Simulation summary

1. Hg₂CdSeS₂ (Cmc2₁), (100) surface plane, HgS termination above CdSe, from the bulk band edges: r²SCAN+rVV10 ionization potential (IP) 5.20 eV
2. Sr₂Zr₇O₁₆ (R3̄), lithium incorporated on the strontium sublattice (Li_Sr): HSE06 double donor level (+2/+1) above Ev 1.01 eV, double donor level (+2/+1) below Ec 4.66 eV, transition level (+1/−1) above Ev 1.44 eV, transition level (+1/−1) below Ec 4.23 eV